Calculated properties

At the HSEsol level, the (100) surface of MgCd2Hg2S5 (Imm2) (6.2 Å film) shows a computed electronic band gap of 1.9 eV.
At the HSE06 hybrid DFT level, the (110) facet of half-Heusler HfRuSb (film 17.7 angstroms in thickness) shows a computed electronic band gap of 0.0 eV.
According to HSE12, the (001) facet of cubic GeNb4Se8 (F-43m) (film 15.6 angstroms in thickness) has a computed electronic band gap of 0.0 eV.
According to MS-PBEl, SrAu2Sn2 (P21/m) has a computed electronic band gap of 0.0 eV.